Simulation summary

When [Bi(C2O4)(H2O)6]+ in aqueous media (square antiprismatic, singlet, ligand bound by 2 carboxyl O; ligand, in any protonation state: oxalate) is calculated with ωB97M-V/SMD//B3LYP-D4 with no outer waters, the Bi partial atomic charge (IAO) is 1.81 e, the intrinsic atomic orbital charge on the oxalate ligand is -1.52 e, the mean IAO partial charge on the H₂O ligands is 0.12 e and the IAO partial charge of the most positively charged hydrogen atom is 0.433 e. We ran ωB97M-V/SMD//B3LYP-D4 with no outer waters on aqueous [Bi(NH3)3(H2O)3]³⁺ (roughly octahedral, singlet) and found that its Bi partial atomic charge (IAO) is 1.74 e, its mean charge on an ammine (NH3) ligand from intrinsic atomic orbital analysis is 0.31 e, its mean IAO partial charge on the H₂O ligands is 0.11 e and its IAO partial charge of the most positively charged hydrogen atom is 0.433 e.